DFT results

Within HSE06 ΔSCF on r2SCAN+rVV10 geometries, a Si atom (in H2ISi; bonded to 2 H and I, and to N of the surface) of reacted SiH2I2 (split into H2ISi (on N) and I (with no bond to the surface)) on Si(100)-(2×1), with one NH2 and one H on each dimer, and every NH2 on the same side of the row (coverage 0.85 per nm²) (remark: its lab check passed, but had no case like this; other products may be lower) is found to have a BE(Si 2p3/2) relative to E_vac of the surface prior to adsorption (single-line experimental calibration) of 106.44 eV and a Si 2p3/2 binding energy shift relative to the substrate peak of 3.08 eV.